{"formula": "methylated amorphous SiO2 (a model of SiOCH), with 2.8 Si-CH3 and 1.4 OH per nm²", "case": "benzotriazole adsorbed, 1.45 nm² cell", "xc": "r2SCAN+rVV10", "remark": "one patch of a glass that a learned potential made; the slab may have a lower form", "shift in the slab cell's dipole moment caused by adsorption (positive end towards vacuum counted as positive) [e Å]": 0.32, "ZPE correction to E_ads [eV]": 0.05, "entropy change on adsorption (harmonic approximation, 250 °C, 1 bar) [J/(mol K)]": -183}